First-principles data

At the r²SCAN with HSE06 band edges level, Au replacing Al in zinc-blende aluminum phosphide (remark: a further charge may be stable) shows a highest stable charge state of 1 e and a minimum stable charge q_min of -2 e.